Al$_{2}$GaP$_{3}$ (I$\bar{4}$m2, no. 119), ε$_{biax}$ = +2% in the (100) plane, all other strains zero by rSCAN (remark: doubtful) → electron effective mass 0.35 m_e
La3LuO6 (Cm) by DFT (PBEsol) → electron effective mass 1.37 m_e